Simulation summary

FrK2Au3Bi2 [R-3m]
functional: hybrid DFT (HSE06)
stiffness matrix element C44: 12.31 GPa
ν (Hill average): 0.281
isotropic aggregate VP: 1.918 km s⁻¹
transverse elastic wave velocity in the polycrystal: 1.059 km s⁻¹
Debye temperature from elastic constants: 107.7 K